With r2SCAN meta-GGA, we obtain for ordered Hf₁.₅Ti₀.₅Pd (P4mm) (-0.8% biaxial strain in the (001) plane) a lowest optical phonon frequency at Γ (imaginary shown as negative) of 62.26 1/cm.